Simulation summary

With AM05, we obtain for cubic ReO3 (Pm-3m) a density of states within about 0.4 eV of the Fermi level of 0.234 states/eV per atom.
With optB88-vdW, we obtain for Hf substituting for Ta in TaIr4Al5 (P4/mmm) (1 in 4) a density of states within about 0.4 eV of the Fermi level of 0.262 states/eV per atom.
Calculations on an Ir substitutional on Ge (Ir_Ge) in A15 triniobium germanide (doped with 25% iridium) with WC yield a density of states within about 0.4 eV of the Fermi level of 0.936 states/eV per atom.
Calculations on a Sb substitutional on Mo (Sb_Mo) (site 3 of 3) in W3Mo3Cr2N8 (P3m1) (doped with 16.7% antimony) with optB86b-vdW yield a density of states within about 0.4 eV of the Fermi level of 0.481 states/eV per atom.
Calculations on a neutral Ni monovacancy (V_Ni) (4-fold site) in Sr2PdNi3As4 (P-4m2) (30-site supercell) with DFT-PBEsol yield a density of states within about 0.4 eV of the Fermi level of 0.550 states/eV per atom.
With DFT-HSE06, we obtain for Fe3C-type Pt3Si a density of states within about 0.4 eV of the Fermi level of 0.208 states/eV per atom.
Calculations on a neutral Si monovacancy (V_Si) in Ge3Si2C (I-4m2) (54-site supercell) with DFT-PBEsol yield a density of states within about 0.4 eV of the Fermi level of 0.130 states/eV per atom.
Calculations on Ag substituting for Ta in Ta2AlC MAX phase (P63/mmc) (1 in 16) with r2SCAN+SOC yield a density of states within about 0.4 eV of the Fermi level of 0.307 states/eV per atom.
Calculations on SrCa3Zn8 (Cm) with DFT-HSE06 yield a density of states within about 0.4 eV of the Fermi level of 0.445 states/eV per atom.
Calculations on Sc2Ir5B2Si (P4/mbm) with DFT-PBEsol yield a density of states within about 0.4 eV of the Fermi level of 0.252 states/eV per atom.
With DFT-HSE06, we obtain for Cu substituting for Al in AlB2 (P6/mmm) (1 in 18) a density of states within about 0.4 eV of the Fermi level of 0.085 states/eV per atom.
With DFT-PBEsol, we obtain for a neutral Rh monovacancy (V_Rh) in LaRh2CoB (P4/mmm) (30-site supercell) a density of states within about 0.4 eV of the Fermi level of 0.645 states/eV per atom, a spin polarisation near the Fermi level of -38.01 %, a net spin moment of the cell of 3.414 μB and a largest spin moment on one atom of 0.679 μB.
With DFT-r2SCAN, we obtain for a neutral Ta monovacancy (V_Ta) in Zr3TaC2N2 (R-3m) (32-site supercell) a density of states within about 0.4 eV of the Fermi level of 0.239 states/eV per atom.
Calculations on C15 EuIr2 with mBEEF yield a density of states within about 0.4 eV of the Fermi level of 2.219 states/eV per atom, a spin polarisation near the Fermi level of 72.39 % and a largest spin moment on one atom of 6.579 μB.
With DFT-HSE06, we obtain for a Li substitutional on Pt (Li_Pt) (next to 11 Pt and 1 Ti) in TiPt8 (I4/mmm) (doped with 4.17% lithium) a density of states within about 0.4 eV of the Fermi level of 0.554 states/eV per atom.
With DFT-HSE06, we obtain for a neutral Sn-on-In antisite in Au4Ag5InSn2 (P3m1) (48-atom cell) a density of states within about 0.4 eV of the Fermi level of 0.268 states/eV per atom.
With AM05, we obtain for MnCu3Te4 (P-43m) a density of states within about 0.4 eV of the Fermi level of 0.555 states/eV per atom, a spin polarisation near the Fermi level of 29.27 % and a largest spin moment on one atom of 2.824 μB.
With DFT (LDA), we obtain for a Zn substitutional on Au (Zn_Au) in Sr2Au (I4/mcm) (1/8 substitution) a density of states within about 0.4 eV of the Fermi level of 0.799 states/eV per atom.
Calculations on a Si substitutional on C (Si_C) in Cr23C6 (Fm-3m) (1/6 substitution) with HSE03 yield a density of states within about 0.4 eV of the Fermi level of 0.606 states/eV per atom.
Calculations on W substituting for Ta (next to 3 Mo and 11 Ta) in Ta6Mo (R-3m) (1 in 24) with DFT-r2SCAN yield a density of states within about 0.4 eV of the Fermi level of 1.074 states/eV per atom.
With r2SCAN+rVV10, we obtain for a Ni substitutional on Nb (Ni_Nb) in D022 niobium trialuminide (I4/mmm) (1/9 substitution) a density of states within about 0.4 eV of the Fermi level of 0.177 states/eV per atom.
Calculations on Au substituting for Ag (next to 12 Ag) in PtAg4 (R-3m) (1 in 28) with r2SCAN+SOC yield a density of states within about 0.4 eV of the Fermi level of 0.321 states/eV per atom.
Calculations on a neutral In-on-Ti antisite (In_Ti) in Hf2Ti4In2C (I4/mmm) (36-site supercell) with r2SCAN+SOC yield a density of states within about 0.4 eV of the Fermi level of 0.869 states/eV per atom.
Calculations on a neutral native La interstitial (La_i) in La8Ge5Sb (I-4) (28-site supercell) with r2SCAN+SOC yield a density of states within about 0.4 eV of the Fermi level of 0.644 states/eV per atom.